First-principles data

We ran HSE on an As vacancy near the interface of pseudomorphic In0.5Ga0.5As on InP(001) (9.6 Å into the In0.5Ga0.5As from interface 2, at a site bonded to 2 Ga + 2 In) (remark: one site in one model; the defect moves or rebonds away from this site; not converged with the cell's size; this method missed its lab check) and found that its effective electron correlation energy, U_eff, of the defect in charge state -2 is -0.20 eV.
We ran HSE06 on r2SCAN+rVV10 geometries on non-polar orthorhombic (Pbcn) HfO2 with N on 3.12% of the anion sites and compensating vacancies on 1.56% of the O sites (clamped to the polar phase's (111) plane at +2% biaxial strain, in its own lowest orientation, Hf32O61N2 cell) (remark: not checked against measurements) and found that its shift of the highest occupied level from its position in the polar Pca2_1 film, using anion alignment is -0.12 eV and its ΔE_CBM vs polar Pca21 film (anion alignment) is 0.06 eV.